Computed values

HfZrC₂ (#123) by DFT-PBE => lowest Γ-point phonon frequency excluding acoustic modes (imaginary reported as negative) 178.5 cm⁻¹
SnSi4Ge5 (I-4m2) by DFT-r2SCAN => lowest Γ-point phonon frequency excluding acoustic modes (imaginary reported as negative) 56.95 cm⁻¹
V₃O₄ (#227) by MACE-MPA-0 (machine-learned potential) => lowest Γ-point phonon frequency excluding acoustic modes (imaginary reported as negative) -62.07 cm⁻¹
NiSi₂ (#225), [111] axis strained uniaxially by -2% by DFT (LDA) => lowest Γ-point phonon frequency excluding acoustic modes (imaginary reported as negative) 312.6 cm⁻¹
SbInSe₂Te (#160) by PET-OMAD-S+D3(BJ) (machine-learned potential) => lowest Γ-point phonon frequency excluding acoustic modes (imaginary reported as negative) 53.64 cm⁻¹
GeSi₅ (#156), (0001) biaxial strain, ε_∥ = +2.25%, ε_⊥ = 0 by optB88-vdW => lowest Γ-point phonon frequency excluding acoustic modes (imaginary reported as negative) 88.17 cm⁻¹
Ag4MgGe (P-6m2) by SevenNet-l3i5 (machine-learned potential) => lowest Γ-point phonon frequency excluding acoustic modes (imaginary reported as negative) -56.64 cm⁻¹
hcp Ti, under +1.8% shear between [0001] and [11̄00] by PET-MAD-S 1.6 (machine-learned potential) => lowest Γ-point phonon frequency excluding acoustic modes (imaginary reported as negative) 119.5 cm⁻¹
SiGe (P3m1), +0.8% biaxial strain in the (0001) plane by DFT-PBE => lowest Γ-point phonon frequency excluding acoustic modes (imaginary reported as negative) 55.56 cm⁻¹
LaMnCrGe2 (I-4m2) by PET-OMat-S (machine-learned potential) (remark: not the ground state) => lowest Γ-point phonon frequency excluding acoustic modes (imaginary reported as negative) 118.0 cm⁻¹
WGe₂ (#139) by CHGNet 0.3.0 (machine-learned potential) => lowest Γ-point phonon frequency excluding acoustic modes (imaginary reported as negative) 90.94 cm⁻¹
SnO₂ (#137), fixed ZrO₂ cell by PBEsol+SOC => lowest Γ-point phonon frequency excluding acoustic modes (imaginary reported as negative) -88.92 cm⁻¹
InAl₅N₅P (#156) by DFT-PBEsol => lowest Γ-point phonon frequency excluding acoustic modes (imaginary reported as negative) 58.05 cm⁻¹
LaY₄P₅ (#166) by SevenNet-0 (machine-learned potential) => lowest Γ-point phonon frequency excluding acoustic modes (imaginary reported as negative) 60.83 cm⁻¹
ZrS2, sheet, on the lattice of SnS2 by DFT (LDA) => lowest Γ-point phonon frequency excluding acoustic modes (imaginary reported as negative) 162.3 cm⁻¹
Ru₂Ni₂SiGe₃ (#6) by PET-OMat-S (machine-learned potential) => lowest Γ-point phonon frequency excluding acoustic modes (imaginary reported as negative) 103.8 cm⁻¹